DFT results

r2SCAN+rVV10 run on BaZnS2 [Pnma] finished: D_calc = 4.53 g/cm3, atomization energy per atom = 4.22 eV per atom
r2SCAN run on Ca2Ir3Ga [R-3m] finished: average volume per atom = 17.8 Å³/atom
r2SCAN run on KLaO2 [R-3m] finished: heat of formation = -2.87 eV per atom
r2SCAN+rVV10 run on Cd3TeSeS [P3m1], (10-10) surface finished: E_surf = 0.55 J/m^2